## gaseous CuCp(NCMe), name: (acetonitrile)(cyclopentadienyl)copper
binary-encounter-Bethe (BEB) theory on Hartree-Fock orbitals with an ωB97M-V threshold results
remark: not checked against measurements; Hartree-Fock's electronic state may differ from DFT's
total electron-impact ionization cross section at 50 eV: 18.8 Å²
total electron-impact ionization cross section at 70 eV: 20.3 Å²
total electron-impact ionization cross section at 100 eV: 20.2 Å²
total electron-impact ionization cross section at 200 eV: 16.9 Å²
total electron-impact ionization cross section at 500 eV: 10.5 Å²
total electron-impact ionization cross section at 1000 eV: 6.57 Å²

## gaseous Rh(Me-amd)(cod), name: (1,5-cyclooctadiene)(N,N'-dimethylacetamidinato)rhodium
binary-encounter-Bethe (BEB) theory on Hartree-Fock orbitals with an ωB97M-V threshold results
remark: not checked against measurements; Hartree-Fock's electronic state may differ from DFT's
total electron-impact ionization cross section at 50 eV: 36.8 Å²
total electron-impact ionization cross section at 70 eV: 39.2 Å²
total electron-impact ionization cross section at 100 eV: 38.5 Å²
total electron-impact ionization cross section at 200 eV: 30.9 Å²
total electron-impact ionization cross section at 500 eV: 18.3 Å²
total electron-impact ionization cross section at 1000 eV: 11.1 Å²

## gaseous Co(allyl)(CO)3, name: (allyl)tricarbonylcobalt
binary-encounter-Bethe (BEB) theory on Hartree-Fock orbitals with an ωB97M-V threshold results
remark: not checked against measurements; its ionization threshold is unsure; Hartree-Fock's electronic state may differ from DFT's
total electron-impact ionization cross section at 50 eV: 15.0 Å²
total electron-impact ionization cross section at 70 eV: 16.8 Å²
total electron-impact ionization cross section at 100 eV: 17.3 Å²
total electron-impact ionization cross section at 200 eV: 15.0 Å²
total electron-impact ionization cross section at 500 eV: 9.56 Å²
total electron-impact ionization cross section at 1000 eV: 6.01 Å²

## gaseous Ta(NMe2)2, name: bis(dimethylamido)tantalum
binary-encounter-Bethe (BEB) theory on Hartree-Fock orbitals with an ωB97M-V threshold results
remark: not checked against measurements; Hartree-Fock's electronic state may differ from DFT's
total electron-impact ionization cross section at 50 eV: 20.5 Å²
total electron-impact ionization cross section at 70 eV: 21.3 Å²
total electron-impact ionization cross section at 100 eV: 20.6 Å²
total electron-impact ionization cross section at 200 eV: 16.1 Å²
total electron-impact ionization cross section at 500 eV: 9.42 Å²
total electron-impact ionization cross section at 1000 eV: 5.70 Å²